At the HISS level, O-vacancy defect near the interface of an amorphous Y2O3 film on amorphous SiO2 (3-coordinated site (all Y) in amorphous Y2O3, 5.3 Å away from interface 1) (remark: one site in one model; a lower structure may be missing; the same calculation in HSE06 missed its lab check) shows a Fermi level above the amorphous Y2O3 VBM at which charge states +2 and +1 have equal formation energy of 4.08 eV.